We ran r²SCAN on an excess oxygen atom in a-TiN (mean over cells, most stable site half filled in equilibrium with ideal triplet O2 gas) (remark: not checked against measurements; the glass itself settled at a site, which makes this unsure; a most stable site has a host atom moved to another place, and a lower one may have been missed; a learned potential made the glass) and found that its log10 of the gas pressure in bar (25 °C) is -167.6, its log10 of the gas pressure in bar (100 °C) is -132.0 and its log10 of the gas pressure in bar (400 °C) is -69.2.
We ran r²SCAN on an excess oxygen atom in a-Hf41Si11N48 (mean over cells, most stable site half filled in equilibrium with ideal triplet O2 gas) (remark: not checked against measurements; a most stable site has a host atom moved to another place, and a lower one may have been missed; a learned potential made the glass) and found that its log10 of the gas pressure in bar (25 °C) is -175.2, its log10 of the gas pressure in bar (100 °C) is -138.1 and its log10 of the gas pressure in bar (400 °C) is -72.5.
We ran PBEsol on rescaled r2SCAN geometries on an extra Cl atom in amorphous Ir45Ta55 (mean over cells, most stable site half filled in equilibrium with ideal Cl2 gas) (remark: not checked against measurements; the glass itself settled at a site, which makes this unsure; a most stable site has a host atom moved to another place, and a lower one may have been missed; a site's energy may be too low, if the glass itself settled; a learned potential made the glass) and found that its log10 of the gas pressure in bar (25 °C) is 29.3, its log10 of the gas pressure in bar (100 °C) is 25.3 and its log10 of the gas pressure in bar (400 °C) is 18.2.